Computed values

* AlMn (Pm-3m), -0.8% biaxial strain in the (110) plane: HSE06 hybrid DFT (remark: doubtful) E_strain 1.626 meV atom⁻¹
* B3 BeSe, +1.6% biaxial strain in the (110) plane: r2SCAN meta-GGA E_strain 4.847 meV atom⁻¹, mean biaxial stress (tension positive) 2.818 GPa
* Al2CaS4 (R-3m), +1.5% shear strain between [1-100] and [0001]: rVV10 E_strain 0.223 meV atom⁻¹, shear stress component 0.214 GPa
* In3AlP4 (I-42m), -2.4% biaxial strain in the (100) plane: DFT (PBEsol) E_strain 8.816 meV atom⁻¹, mean biaxial stress (tension positive) -2.510 GPa
* beta-SnTe, +3% uniaxial strain along [110]: r2SCAN meta-GGA E_strain 5.035 meV atom⁻¹, tension-positive uniaxial stress 1.667 GPa
* Si3Ge7 (R3m), -1% biaxial strain in the (0001) plane: GAM E_strain 2.966 meV atom⁻¹, mean biaxial stress (tension positive) -1.760 GPa
* Mg4K2Cs2SbAs3 (I4mm), +1.5% biaxial strain in the (001) plane, other dimensions held: DFT (PBEsol) E_strain 2.643 meV atom⁻¹, mean biaxial stress (tension positive) 0.910 GPa
* Al3BN4 (P-43m), +0.5% biaxial strain in the (110) plane: r2SCAN meta-GGA E_strain 0.780 meV atom⁻¹, mean biaxial stress (tension positive) 2.696 GPa
* rhombohedral ZnIn2S4 (R3m), +1.5% biaxial strain in the (0001) plane: DFT-LDA E_strain 3.524 meV atom⁻¹, mean biaxial stress (tension positive) 1.657 GPa
* cuprite (Cu2O), -3% uniaxial strain along [110]: r2SCAN meta-GGA E_strain 0.757 meV atom⁻¹, tension-positive uniaxial stress -0.634 GPa
* GaIn2P3 (I-4m2), -1.5% biaxial strain in the (001) plane: r2SCAN meta-GGA E_strain 3.789 meV atom⁻¹, mean biaxial stress (tension positive) -1.703 GPa
* Al2Y (P6/mmm), +1% biaxial strain in the (0001) plane: DFT-LDA (remark: doubtful) E_strain 2.135 meV atom⁻¹
* half-Heusler SnIrNb, -1.6% biaxial strain in the (001) plane: MACE-MPA-0 (machine-learned potential) E_strain 7.086 meV atom⁻¹, mean biaxial stress (tension positive) -3.463 GPa
* ZnRb2GeSe4 (I-42m), -3% biaxial strain in the (100) plane: r2SCAN meta-GGA E_strain 11.12 meV atom⁻¹, mean biaxial stress (tension positive) -2.178 GPa
* VTlK2Se4 (I-42m), -2% uniaxial strain along [001]: DFT (PBEsol) E_strain 2.157 meV atom⁻¹, tension-positive uniaxial stress -1.199 GPa
* TcBa2H7 (Cm), +4.5% shear strain between [001] and [010]: vdW-DF3-opt2 E_strain 0.723 meV atom⁻¹, shear stress component 0.365 GPa